Simulation summary

At the binary-encounter-Bethe (BEB) theory on Hartree-Fock orbitals with an ωB97M-V threshold level, gaseous PH2(CF3) (name: (trifluoromethyl)phosphine) (remark: not checked against measurements) shows an electron-impact ionization rate coefficient (Maxwellian electrons, kT = 2 eV) of 8.4e-17 m³/s, an electron-impact ionization rate coefficient (Maxwellian electrons, kT = 3 eV) of 8.2e-16 m³/s, an electron-impact ionization rate coefficient (Maxwellian electrons, kT = 5 eV) of 6.4e-15 m³/s and an electron-impact ionization rate coefficient (Maxwellian electrons, kT = 10 eV) of 4e-14 m³/s.

At the binary-encounter-Bethe (BEB) theory on Hartree-Fock orbitals with an ωB97M-V threshold level, gaseous W(iPr)F5 (name: pentafluoro(isopropyl)tungsten) (remark: not checked against measurements; Hartree-Fock's electronic state may differ from DFT's) shows an electron-impact ionization rate coefficient (Maxwellian electrons, kT = 2 eV) of 8.9e-17 m³/s, an electron-impact ionization rate coefficient (Maxwellian electrons, kT = 3 eV) of 1e-15 m³/s, an electron-impact ionization rate coefficient (Maxwellian electrons, kT = 5 eV) of 9.3e-15 m³/s and an electron-impact ionization rate coefficient (Maxwellian electrons, kT = 10 eV) of 6.8e-14 m³/s.

At the binary-encounter-Bethe (BEB) theory on Hartree-Fock orbitals with an ωB97M-V threshold level, gaseous SnCl2(C2H4) (name: dichloro(ethylene)tin) (remark: not checked against measurements) shows an electron-impact ionization rate coefficient (Maxwellian electrons, kT = 2 eV) of 4.3e-16 m³/s, an electron-impact ionization rate coefficient (Maxwellian electrons, kT = 3 eV) of 3.5e-15 m³/s, an electron-impact ionization rate coefficient (Maxwellian electrons, kT = 5 eV) of 2.3e-14 m³/s and an electron-impact ionization rate coefficient (Maxwellian electrons, kT = 10 eV) of 1.1e-13 m³/s.

According to binary-encounter-Bethe (BEB) theory on Hartree-Fock orbitals with an ωB97M-V threshold, gaseous Pd(hfac)2 (name: bis(hexafluoroacetylacetonato)palladium) (remark: not checked against measurements; Hartree-Fock's electronic state may differ from DFT's) has an electron-impact ionization rate coefficient (Maxwellian electrons, kT = 2 eV) of 2.1e-16 m³/s, an electron-impact ionization rate coefficient (Maxwellian electrons, kT = 3 eV) of 2.1e-15 m³/s, an electron-impact ionization rate coefficient (Maxwellian electrons, kT = 5 eV) of 1.8e-14 m³/s and an electron-impact ionization rate coefficient (Maxwellian electrons, kT = 10 eV) of 1.3e-13 m³/s.